cubic Yb4As3 / r2SCAN+rVV10 / ΔH_f: -1.54 eV atom⁻¹
Ce2LiRb3O6 in C2/m / DFT (r2SCAN) / ΔH_f: -2.59 eV atom⁻¹